First-principles data

When Ba3Ti2VO8 (P-3m1) is calculated with r2SCAN+U, the ΔH_f is -3.16 eV atom⁻¹.

We ran r2SCAN meta-GGA on K2CN2 (C2/m) and found that its ΔH_f is -0.60 eV atom⁻¹.

We ran r2SCAN meta-GGA on Sm2Fe2O3Se2 (I4/mmm) and found that its ΔH_f is -2.23 eV atom⁻¹.

We ran r2SCAN meta-GGA on Mo15N16 (Cm) and found that its ΔH_f is -0.50 eV atom⁻¹.

When monoclinic Cu₂GaSe₂S (No. 9) is calculated with r2SCAN meta-GGA, the ΔH_f is -0.50 eV atom⁻¹.

We ran r2SCAN meta-GGA on YNbN2 (Pnma) and found that its ΔH_f is -1.61 eV atom⁻¹.

When monoclinic Ni₂Ru₂Rh (No. 12) is calculated with r2SCAN meta-GGA, the ΔH_f is 0.08 eV atom⁻¹.

We ran r2SCAN+rVV10 on orthorhombic Rb₅PSe₄F₂ (No. 38) and found that its ΔH_f is -1.59 eV atom⁻¹.

We ran r2SCAN meta-GGA on orthorhombic CaTa₄N₆ (No. 63) and found that its ΔH_f is -1.32 eV atom⁻¹.

We ran r2SCAN+rVV10 on monoclinic C₁₃H₁₅ClN₂O₆ (No. 4) and found that its ΔH_f is -0.33 eV atom⁻¹.

When tetragonal Cs₃In₂Cl₆ (No. 139) is calculated with r2SCAN+rVV10, the ΔH_f is -1.82 eV atom⁻¹.

When monoclinic LiLa₂TcO₆ (No. 14) is calculated with r2SCAN meta-GGA, the ΔH_f is -2.85 eV atom⁻¹.

We ran r2SCAN+rVV10 on trigonal RbTlInCl₆ (No. 149) and found that its ΔH_f is -1.45 eV atom⁻¹.

We ran r2SCAN+rVV10 on monoclinic C₁₃H₉FN₂O₄ (No. 4) and found that its ΔH_f is -0.37 eV atom⁻¹.

When trigonal Cs₃Ca₂InCl₉ (No. 164) is calculated with r2SCAN+rVV10, the ΔH_f is -2.34 eV atom⁻¹.

We ran r2SCAN meta-GGA on Zr4Co4Si7 (I4/mmm) and found that its ΔH_f is -0.77 eV atom⁻¹.

When orthorhombic SrNiAl₂ (No. 63) is calculated with r2SCAN meta-GGA, the ΔH_f is -0.45 eV atom⁻¹.

We ran r2SCAN meta-GGA on hexagonal NiCuAl (No. 194) and found that its ΔH_f is -0.36 eV atom⁻¹.

When orthorhombic La₆Si₂Bi (No. 71) is calculated with r2SCAN meta-GGA, the ΔH_f is -0.67 eV atom⁻¹.

When YZrNi4Ga2 (P-6m2) is calculated with r2SCAN meta-GGA, the ΔH_f is -0.57 eV atom⁻¹.

When tetragonal Zr₃Mn₂In (No. 123) is calculated with r2SCAN meta-GGA, the ΔH_f is -0.15 eV atom⁻¹.

When orthorhombic HfTiAu₆ (No. 25) is calculated with r2SCAN meta-GGA, the ΔH_f is -0.43 eV atom⁻¹.

When LuRh3B2 (P6/mmm) is calculated with r2SCAN meta-GGA, the ΔH_f is -0.76 eV atom⁻¹.

We ran r2SCAN meta-GGA on cubic Ca₃Pt₄Ga₄ (No. 217) and found that its ΔH_f is -0.92 eV atom⁻¹.